Task: estimate the r²SCAN+U result for NaFeAs2O7 (C2).
Answer: maximum local magnetic moment 4.05 μB, magnetization 0.00 T and energy by which FM order is favored over the best competing order -18 meV per magnetic atom

Task: estimate the DFT (r2SCAN) result for CuAu-I-type MnPd.
Answer: maximum local magnetic moment 4.12 μB, magnetization 0.00 T, abs((N_↑ − N_↓)/(N_↑ + N_↓)) at EF 0.0 % and energy by which FM order is favored over the best competing order -162.4 meV per magnetic atom
In the lab, MnPd (CuAuI type, P4/mmm) shows an ordered moment of 4.4 μB (for Mn, 298 K, neutron diffraction).